When S on a lattice site paired with Zn on a lattice site in diamond cubic silicon (Fd3̄m) (in its lowest form at each charge) is calculated with DD-r2SCAN, the one third of the trace of the isotropic elastic dipole tensor, Tr(P)/3, in the 0 charge state (positive if the defect expands the lattice) is 0.2 eV.

We ran transition-state theory with Eckart tunneling on PW6B95-D3(BJ)//ωB97X-D3(BJ) on the homogeneous gas-phase protolytic reaction between B(CH₃)(OCH₃)₂ and CH₃OH producing B(OCH₃)₃ and CH₄ (remark: the same calculation in ωB97M-V missed its lab check on rates) and found that its decadic logarithm of the reaction rate constant in cm³ per molecule per second at 100 °C in the high-pressure limit is -34.1, its decadic logarithm of the reaction rate constant in cm³ per molecule per second at 200 °C in the high-pressure limit is -30.2, its decadic logarithm of the reaction rate constant in cm³ per molecule per second at 300 °C in the high-pressure limit is -27.5 and its decadic logarithm of the reaction rate constant in cm³ per molecule per second at 400 °C in the high-pressure limit is -25.6.

We ran HSE on a W substitutional on Hf paired with an Y substitutional on Hf in ordered Hf₀.₅Zr₀.₅O₂ (Pc) (polar orthorhombic phase, Hf and Zr in alternate (001) planes, charge -1, spin 1, about C1 symmetry, nucleus: Zr with 7 O at 2.04 to 2.31 Å, 3.43 Å from the atom with the most spin) (remark: not checked against measurements) and found that its ⁹¹Zr quadrupole coupling constant C_Q is -19.5 MHz and its asymmetry parameter η is 0.55.

When a regular Si-Si bond with added OH near the interface of Si4O5N2 on Si(001) (1.0 Å into the Si from interface 1) is calculated with TASK (remark: one site in one model; one charge is only metastable; a lower structure may be missing; its rebonding leaves an atom further out short of a bond; the defect moves or rebonds away from this site; the same calculation in HSE06 missed its lab check), the defect level (+1/0) above E_V of silicon is 1.36 eV and the defect level (0/-1) above E_V of silicon is -0.05 eV.

We ran r2SCAN+rVV10 on a single Ta atom adsorbed on Mo(211) (remark: the slab's magnetism may be an artefact) and found that its energy change on exchange with a surface atom is -0.328 eV.

We ran r²SCAN on an O atom (bonded to 2 Ga and 2 Zn; 2.55 Å from the defect) at interstitial H (charge +1; as a hydroxyl; nearest metals Ga at 2.3 Å, Ga at 2.4 Å, Zn at 2.5 Å, Zn at 2.6 Å and Ga at 3.1 Å) in amorphous mixed oxide of indium, gallium and zinc in the atomic proportions 1:4:1 (remark: not checked against measurements; a learned potential made the glass; without the cell's charged background, about 0.2 eV higher per unit of positive charge; with the core hole its sign may differ) and found that its ΔE_B(O 1s, initial state) with respect to the pristine-film O average is 0.71 eV and its O 1s BE shift (initial state only, same atom, defective minus pristine) is 0.50 eV.

When a Ga atom (neighbours O at 1.81, 1.83, 1.84 and 1.90 Å; nearest metal Zn at 3.00 Å) in amorphous mixed oxide of indium, gallium and zinc in the atomic proportions 3:2:1 (defect-free, quenched sample 7) is calculated with r²SCAN (remark: not checked against measurements; a learned potential made the glass), the ΔE_B(Ga 1s, initial state) with respect to the pristine-film Ga average is 0.18 eV.

When the aqueous cleavage of the W-O bond of WO2(OH)-OWO2OH (a cluster model of WO3) by acid hydrolysis with H3O⁺ (no further explicit waters, etchant at 1 mol/L, hydrolysis) is calculated with r2SCAN-D4/SMD//B3LYP-D4 (remark: this method missed its lab check; the change with temperature is unreliable; rough, as its top isn't a saddle; the metal has fewer neighbors than in many solids, so may react far more easily than its film; the metal may hold too few waters; with so few waters the barrier may be far off; ωB97M-V's barriers on metals are below measured ones; forms with a further bridge, which can be much lower, were left out), the log10(k_Eyring/s⁻¹) per bond at 80 °C with 1 mol/L etchant is 7.4 and the log10(k_Eyring/s⁻¹) per bond at 160 °C with 1 mol/L etchant is 8.3.

We ran PBEsol + non-self-consistent spin-orbit coupling on rescaled r2SCAN geometries on a free-standing 1.8 nm thick (100) film of cubic hafnium nitride (Fm3̄m) (8 atomic layers) and found that its DOS at E_F is 0.292 states/(eV atom).

When a Fe substitutional on Si in zinc-blende Si₀.₅Ge₀.₅ (an ordered alloy, in its lowest form at each charge) is calculated with HSE (remark: the spin is unsure; not checked against measurements), the lowest principal value of the force dipole tensor at defect charge q = 0 (positive when it dilates the crystal) is -3.4 eV, the middle principal value of the elastic dipole tensor P_ij at q = 0 (positive = expands the crystal) is 4.4 eV and the highest principal component of the elastic dipole tensor, P_max (charge state 0, positive for expansion of the host) is 4.4 eV.

We ran GGA-PBEsol on the band of the Pt-O stretch of O bonded to Pt and Ru (mixed with the symmetric Pt-O stretch of O bonded to three Pt; 2 modes per cell) at the reacting site after the step RuO4 → RuO3* + O* on adsorbate-free Pt(111) (1.1 nm² cell) (remark: not checked against measurements; the product may have lower forms) and found that its IR band intensity per simulation cell (electric field along the surface normal) is 1.7 km/mol.

We ran RPBE on Ag diffusion along the coincidence interface of Ir(111) with Ti-terminated TiN(111) (matched at 16:13 surface cells, rotated by 13.9°, TiN strained by 0.8% and 0.8%) (remark: the same calculation in r2SCAN missed its lab check; an idealized interface; metastable, as the host can rebuild around the defect) and found that its migration energy of the Ag–vacancy pair on Ir sites along [1̄01] is 2.29 eV and its migration energy of the Ag–vacancy pair on Ir sites along [12̄1] is 2.29 eV.

We ran HSE06 on r2SCAN geometries on an In atom (bonded to 5 O at 2.04 to 2.16 Å) in amorphous In2O3 (defect-free, quenched sample 5) (remark: such values missed their lab check, which had only other elements; a learned potential made the glass) and found that its quadrupole coupling constant C_Q of ¹¹⁵In is 105 MHz.

When the band of the Si-O stretch of O bonded to Hf and Si (mixed with the C-C stretch of CH3 bonded to C; the higher in wavenumber of 2 such; one mode per cell) at the reacting site before the step (O)2Hf(NEtMe)2* + H2O → (O)2Hf(NEtMe)(OH)* + HNEtMe (earlier: Hf(NEtMe)4 binds at O-H and loses NEtMe as HNEtMe, then the grafted group loses NEtMe as HNEtMe to another O-H) on amorphous SiO₂ surface with 4.1 OH groups per nm² (1.5 nm² cell) is calculated with GGA-PBEsol (remark: such values missed their lab check in r2SCAN+rVV10; one small patch, and a learned potential made the glass), the harmonic normal-mode frequency is 1052 cm^-1.

We ran HSE06-D3(BJ)//r2SCAN+rVV10 on the etch step *TiCl2 + *O + HF(g) + H2O(g) → *TiCl2-F + *O-H + H2O(g), where F is shared with Ti (HF splitting its H-F bond over TiCl2 and O, with H2O as the proton's relay) on chlorinated rutile TiO2(110), with 2.6 terminal Cl and 2.6 bridging Cl per nm² (at a site where one Ti atom starts bonded to O at 1.83, O at 1.84, O at 1.96, O at 2.01, Cl at 2.47, Cl at 2.50 Å, 1.15 nm² cell) (remark: not checked against measurements; a barrierless path may exist; a higher saddle may lie on the way; includes the strain of a crowded layer; other bonds change too; sensitive to the slab's thickness; the barrier may be largely the molecule's release from another site; the product isn't quite the equation's; the saddle covers only a later part of the step; the saddle covers only part of the step) and found that its energy barrier of the back reaction from the adsorbed products is 0.30 eV.

We ran r2SCAN ΔSCF on an In atom (with a share of the trapped electrons; neighbours O at 2.11, 2.21, 2.27 and 2.52 Å; nearest metal In at 2.86 Å; 1.65 Å from the defect) at an O vacancy (charge 0; the missing O was bonded to 3 In and 1 Zn; nearest metals In at 1.6 Å, Zn at 1.8 Å, In at 2.0 Å, In at 2.9 Å and In at 3.7 Å) in amorphous In-Zn oxide (In:Zn = 2:1) (remark: not checked against measurements; a learned potential made the glass; includes a lasting rearrangement of the glass) and found that its core-electron binding energy shift ΔCEBE of In 3d from the In mean in the defect-free film is -0.06 eV.

When an excess fluorine atom in a-Ru₇₂B₂₈ (mean over cells) is calculated with r²SCAN (remark: not checked against measurements; a learned potential made the glass), the ZPE correction to the permeation activation energy, relative to gaseous F₂ is 0.01 eV.

When C on Ge's site next to a vacancy of Ge in diamond-cubic Ge (Fd-3m) (at the measured lattice, charge -3, spin 1/2, about Cs symmetry, nucleus: Ge with 4 Ge at 2.44 to 2.48 Å, 3.55 Å from the atom with the most spin) is calculated with PBEsol on HSE06 geometries (remark: the isotropic part lacks core polarization), the isotropic hyperfine coupling A_iso of the ⁷³Ge nucleus is -8.64 MHz and the ⁷³Ge anisotropic hf coupling A_aniso (A∥ = A_iso + 2A_aniso) is -1.83 MHz.

When a Zn substitutional on Ga paired with interstitial Be in wurtzite gallium nitride (in its lowest form at each charge) is calculated with HSE (remark: not checked against measurements), the minimum eigenvalue of the elastic dipole tensor P(q = +1), electron chemical potential at the VBM (positive for a defect that expands the host) is 6.3 eV, the P_2 (principal elastic dipole components ordered P_1 ≤ P_2 ≤ P_3, positive = expansive), q = +1, E_F = E_VBM is 7.2 eV and the largest elastic dipole eigenvalue at charge +1, Fermi energy at the valence-band maximum (positive if the lattice expands) is 11.1 eV.

When an O atom (bonded to 3 Ga at 1.85 to 2.04 Å) in amorphous Ga-Zn oxide (Ga:Zn = 5:1) (defect-free, quenched sample 7) is calculated with HSE06 on r2SCAN geometries (remark: such values missed their lab check; a learned potential made the glass), the ¹⁷O C_Q is 6.48 MHz.

We ran HSE on a regular near-interface Hf-O bond for (100)-oriented orthorhombic Hf₀.₅Zr₀.₅O₂ on amorphous SiO₂ (0.2 Å into the orthorhombic Hf0.5Zr0.5O2 from interface 1, total charge 0, reaction: among the atoms of Hf-O + HF, a step that breaks Zr-O, Hf-O, Hf-O, Hf-O, Si-O and F-H and forms Zr-O, Hf-O, Hf-O, Si-F and O-H) (remark: one path at one site in one model; an end point may not be fully relaxed; the path dips below its end; not checked against measurements) and found that its ΔE_rxn is -0.03 eV.

We ran r²SCAN on an O atom (bonded to 2 Ga and 1 Zn; 3.07 Å from the defect) at an O vacancy (charge 0; the missing O was bonded to 1 In, 1 Ga and 1 Zn; nearest metals Zn at 1.5 Å, In at 1.6 Å, Ga at 2.6 Å, Ga at 3.3 Å and In at 3.7 Å) in amorphous InGaZnO₄ cooled from the melt at 3 K/ps (remark: not checked against measurements; a learned potential made the glass; with the core hole its sign may differ) and found that its ΔE_B(O 1s, initial state) with respect to the pristine-film O average is -0.06 eV and its O 1s BE shift (initial state only, same atom, defective minus pristine) is -0.10 eV.

When migration of the S interstitial in orthorhombic molybdenum mononitride (Pnma) (at rest S takes a site of N and pushes that atom out, in the fastest direction, along [010], under 1 bar of S2, as if the solution stayed dilute and no compound formed) is calculated with r2SCAN + harmonic transition-state theory (remark: not checked against measurements; the defect's cell may have distorted, which slightly raises its energy; the small cell strains the interstitial, raising its energy; the barrier along one axis is at rougher settings; a lower path may have been missed), the log₁₀[Φ/(atoms m⁻¹ s⁻¹)] at 100 °C is -91.5, the log₁₀[Φ/(atoms m⁻¹ s⁻¹)] at 400 °C is -43.2 and the log₁₀[Φ/(atoms m⁻¹ s⁻¹)] at 800 °C is -20.7.

When a Ga atom (bonded to 5 O; 3.55 Å from the defect) at an O vacancy with one H 3.5 Å away (charge -1; as H on metal; the missing O was bonded to 2 Ga and 1 Zn; the metals nearest to the vacant site are Ga at 1.3 Å, Ga at 1.8 Å, Zn at 2.1 Å, Ga at 3.2 Å and Ga at 3.5 Å) in a-GaZnO (Ga:Zn = 2:1) is calculated with LAK on r2SCAN geometries (remark: such values missed their lab check; a learned potential made the glass; metals trap two of the electrons), the ⁷¹Ga QCC (C_Q) is -23.7 MHz.

We ran PBEsol on r2SCAN+rVV10 geometries on Si_Al–C_N pair at the 180° (112̄0) domain wall in wurtzite AlN (the armchair inversion boundary, charge 0, defect at (0.333, 0.667, 0) and (0.333, 0.667, -0.5) of the non-polar parent's cell, one defect per 107 Å² of wall, wall moving held flat) (remark: not checked against measurements) and found that its E_a for the wall step through the defect, easier direction is 1.262 eV, its harder-direction activation barrier for a domain-wall step across the defect is 1.928 eV, its overall migration barrier of the domain wall past the defect in the easier direction is 1.912 eV, its overall DW propagation barrier across the defect site (harder direction) is 2.614 eV and its domain-wall propagation barrier in the absence of the defect, at equal wall area is 1.873 eV.

When SnCl₄ + SiCl₃ → SnCl₃ + SiCl₄ (abstraction, gas phase) is calculated with CCSD(T)//ωB97X-D3(BJ) (remark: the same calculation in ωB97M-V missed its lab check on activation energies; its basis overbinds saddles with such heavy atoms, so the barrier is probably too low), the enthalpy of the doublet transition state relative to the separated reactants at 298 K is 16.9 kJ/mol.

When a Hf substitutional on Si in beta-silicon nitride (charge -2, no free-carrier scattering, 1e20 defects/cm³) is calculated with PBEsol (partly with r2SCAN force constants) + T-matrix and Boltzmann transport (remark: the same calculation in r2SCAN missed its lab check on dopants that give free carriers; the defect's scattering is probably a little low; this method makes the pure crystal's conductivity far too high), the mean defect-induced phonon scattering rate at 2 THz is 17 ns⁻¹, the mean defect-induced phonon scattering rate at 3 THz is 420 ns⁻¹, the mean defect-induced phonon scattering rate at 4 THz is 410 ns⁻¹, the mean defect-induced phonon scattering rate at 6 THz is 250 ns⁻¹, the mean defect-induced phonon scattering rate at 8 THz is 220 ns⁻¹ and the mean defect-induced phonon scattering rate at 12 THz is 190 ns⁻¹.

When substitutional defect As_Mo in an unsupported 2H-MoS₂ sheet one monolayer thick is calculated with HSE (remark: a lower bound, as the guest's own compounds aren't counted; not checked against measurements), the neutral defect formation energy under Mo-rich conditions, with μ_As referenced to solid As is 6.15 eV and the neutral defect formation energy under S-rich conditions, with μ_As referenced to solid As is 3.23 eV.

When migration of the Cl interstitial in hexagonal tantalum diboride (P6/mmm) (in the slowest direction, nearly isotropic) is calculated with PBEsol + harmonic transition-state theory on rescaled r2SCAN geometries and vibrations (remark: not checked against measurements; the real crystal is probably full of vacancies, unlike this ideal one; the small cell strains the interstitial, raising its energy; the small cell strains the saddle, raising its energy; most of the impurity would be trapped at vacancies, so a measured diffusivity would be lower), the log10 of the diffusion coefficient in m²/s at 100 °C is -21.7, the log10 of the diffusion coefficient in m²/s at 400 °C is -14.7, the log10 of the diffusion coefficient in m²/s at 800 °C is -11.5, the Arrhenius activation energy E_a of diffusion at 400 °C is 1.16 eV and the log10 of the diffusion pre-exponential factor D_0 (m²/s) at 400 °C is -6.1.

We ran r²SCAN on grain boundary diffusion of Sc along the Σ5 (310)[001] symmetric tilt grain boundary in fcc Rh (remark: this method missed its lab check) and found that its substitutional Sc energy relative to the most stable Sc site there is 0.00 eV, its relative stability of the Sc_Rh–V_Rh pair (energy above the most stable Sc state there) is 1.23 eV and its Sc interstitial(cy) energy relative to the Sc ground-state configuration there is 0.91 eV.

When I on C's site in C (Fd-3m) (charge +2, 1 unpaired electron) is calculated with r²SCAN, the I off-site displacement Δr is 0.16 Å.

When a Nb substitutional on Hf paired with interstitial F in monoclinic hafnia (P2₁/c) (charge -2, spin 1, about C1 symmetry, nucleus: F with 3 Hf at 2.19 to 2.40 Å and 5 O at 2.28 to 2.51 Å, part of the defect, 3.26 Å from the atom with the most spin) is calculated with DD-PBE0 on HSE06 geometries, the isotropic ¹⁹F hyperfine coupling constant is 1.47 MHz, the ¹⁹F axial hyperfine parameter (A∥ − a_iso)/2 is 2.95 MHz and the spin-up minus spin-down electron count in the atom's Voronoi cell is 0.007 electrons.